{"formula": "CNH2(a) → NH2(a) + C(a), TiN(100), N/Ti termination", "xc": "rev-vdW-DF2", "remark": "not checked against measurements", "reaction energy (each species adsorbed separately) [eV]": 0.13}
{"formula": "atomic H adsorbed on Si-terminated C54-TiSi2(111) precovered with 7.3 Cl per nm²", "case": "1.36 nm² cell", "xc": "rev-vdW-DF2", "remark": "the surface itself rearranges; the layer has a lower arrangement that the search missed; may include a further rebuilding of the surface", "net Bader charge on the adsorbate [e]": -0.62, "work function change on adsorption [eV]": 0.10, "highest harmonic wavenumber of the adsorbate [cm-1]": 1472}
{"formula": "hcp Co", "case": "tin on a lattice site (Sn_Co)", "xc": "PBEsol", "remark": "the same calculation in RPBE missed its lab check", "lowest principal value of the elastic dipole (positive if it expands the crystal) [eV]": 11.8, "middle principal value of the elastic dipole (positive if it expands the crystal) [eV]": 11.8, "highest principal value of the elastic dipole (positive if it expands the crystal) [eV]": 13.2}
{"formula": "Si2 W1", "sg": "I4/mmm, #139", "case": "C11b structure, [001] tension at a constant hydrostatic pressure of 4 GPa, other stress components relaxed, stress and strain relative to the hydrostatic state", "xc": "r²SCAN", "remark": "not checked against measurements; in r2SCAN an instability sets in before the peak", "ideal tensile strength (first peak of the true stress) [GPa]": 42.7, "engineering tensile strain at the peak stress [%]": 17.5}
{"formula": "InGaZnO4 with an amorphous structure", "case": "O atom (bonded to 2 In and 1 Zn; 3.61 Å from the defect) at interstitial H (charge +1; as a hydroxyl; nearest metals Ga at 2.3 Å, Zn at 2.6 Å, In at 2.8 Å, In at 2.9 Å and In at 3.0 Å)", "xc": "HSE06 on r2SCAN geometries", "remark": "such values missed their lab check; a learned potential made the glass; includes a lasting rearrangement of the glass", "quadrupole coupling C_Q of ¹⁷O [MHz]": 4.28}
{"formula": "reaction CN* → C* + N* on Ni-terminated δ-Ni2Si(100) (axes b < a < c)", "xc": "harmonic transition-state theory on RPBE//rev-vdW-DF2", "remark": "the surface itself rearranges; a much lower path may exist", "log10 of the forward rate constant in s⁻¹ (200 °C)": -19.6, "log10 of the forward rate constant in s⁻¹ (300 °C)": -14.1, "log10 of the forward rate constant in s⁻¹ (400 °C)": -10.2, "log10 of the backward rate constant in s⁻¹ (300 °C, per site at unit coverages)": 1.5}
{"formula": "an isolated pair of neutral Ge and Au atoms", "case": "lowest electronic state found", "xc": "scalar-relativistic r2SCAN", "highest occupied orbital energy (1.4 Å apart) [eV]": -4.40, "highest occupied orbital energy (1.5 Å apart) [eV]": -4.32, "highest occupied orbital energy (1.6 Å apart) [eV]": -4.28, "highest occupied orbital energy (1.8 Å apart) [eV]": -4.26, "highest occupied orbital energy (2 Å apart) [eV]": -4.32, "highest occupied orbital energy (2.2 Å apart) [eV]": -4.42}
{"formula": "the aqueous equilibrium [Ga(H2O)6]³⁺ + CN⁻ ⇌ [Ga(CN)(H2O)5]²⁺ + H2O", "case": "ligand, in any protonation state: cyanide", "xc": "PBE0-D3(BJ)/SMD//B3LYP-D4 with 12 explicit outer waters", "remark": "the same calculation in ωB97M-V/SMD missed its lab check; the method's mean absolute error on like measurements is 2.2 log units", "log10 of the binding constant at 25 °C": 8.0}